Calculated properties

## interstitial H in amorphous In-Ga-Zn-O with an In:Ga:Zn atomic ratio of 1:4:1, 174-atom supercell, sample 8, EF at the CBM, referenced to ½H2
DD-PBE0 results
remark: a learned potential made the glass; the activation energy is too high, to judge by measurements
E_f + Em (lowest formation energy, long-range migration barrier), q = +1: 1.26 eV

## interstitial hydrogen in amorphous indium zinc oxide (In:Zn = 1:2), 156-atom supercell, sample 6, EF at the CBM, referenced to ½H2
HSE results
remark: a learned potential made the glass; the activation energy is too high, to judge by measurements
E_f + Em (lowest formation energy, long-range migration barrier), q = +1: 0.08 eV

## interstitial H in amorphous In-Ga-Sn-Zn oxide (In:Ga:Sn:Zn = 2:1:1:2), 145-atom supercell, sample 2, EF at the CBM, referenced to ½H2
HSE results
remark: a learned potential made the glass; the activation energy is too high, to judge by measurements on In-Ga-Zn oxides
E_f + Em (lowest formation energy, long-range migration barrier), q = +1: 0.24 eV

## oxygen vacancy in amorphous In–Ga–O (In:Ga = 3:1), 180-atom supercell, sample 6, EF at the CBM, referenced to ½O2
DD-PBE0 results
remark: a learned potential made the glass; not checked against measurements; corrected for the glass's own relaxation
E_f + Em (lowest formation energy, long-range migration barrier), q = +2: 3.34 eV